Within optB88-vdW//rev-vdW-DF2, Al(CH₃)₂* + ZrI₄* → Al(CH₃)₂I* + ZrI₃* on the Al-terminated D023 ZrAl₃(110) surface (remark: this method puts whole depositions too far uphill) is found to have a reaction energy with each species adsorbed separately of 0.28 eV.

the reaction Cu(dmap)2* + H* → Cu(dmap)* + Hdmap* on Al-terminated θ-CuAl2(001) (Hdmap: 1-dimethylamino-2-propanol, dmap: 1-dimethylamino-2-propoxide) was studied in RPBE//rev-vdW-DF2 (remark: this method puts whole depositions too far uphill; a bond is so stretched that an adsorbate may be little more than its pieces), where its reaction energy with each species adsorbed separately equals 0.00 eV.